{"formula": "amorphous Si2N2O", "case": "Pd on Si's site, mean over sites", "xc": "HSE06", "remark": "this method missed its lab check in oxides; a learned potential made the glass", "vertical transition level (+1 → 0) relative to the valence band maximum [eV]": 1.54, "E_c − E_vert(+1→0) [eV]": 3.27, "vertical transition level (0 → -1) relative to the valence band maximum [eV]": 3.22, "E_c − E_vert(0→-1) [eV]": 1.59}
{"formula": "amorphous Hf0.3333O0.6667", "case": "Ag at an interstitial site, averaged over sites", "xc": "HSE06", "remark": "this method missed its lab check; a learned potential made the glass; only 1 of 6 sites gave a value", "vertical transition level (+3 → +2) relative to the valence band maximum [eV]": 2.46, "E_c − E_vert(+3→+2) [eV]": 2.97}
{"formula": "amorphous Si–N (42.9 at.% Si and 57.1 at.% N)", "case": "Si-site Ni, averaged over sites", "xc": "HSE06", "remark": "this method missed its lab check in oxides; a learned potential made the glass; often inside a band", "vertical transition level (-2 → -3) relative to the valence band maximum [eV]": 4.78, "E_c − E_vert(-2→-3) [eV]": -0.61}
{"formula": "amorphous MgAl2O4", "case": "interstitial Ag, mean over sites", "xc": "HSE06", "remark": "this method missed its lab check; a learned potential made the glass; only 2 of 6 sites gave a value", "vertical transition level (+3 → +2) relative to the valence band maximum [eV]": 1.56, "E_c − E_vert(+3→+2) [eV]": 3.68}